DFT results

Formula; Symmetry; Case; Method; Magnetic moment [μB/atom]
MnCoSSe; #160; -; GGA-PBEsol; 0.26
B2 AuMn; #221; (111) in-plane biaxial strain of -1.5%; WC; 0.00
Cd2RhMn; #225; at 3 GPa; LDA; 0.89
NiPtFe2; #10; (001) in-plane biaxial strain of +1.5%; GGA-PBE; 1.63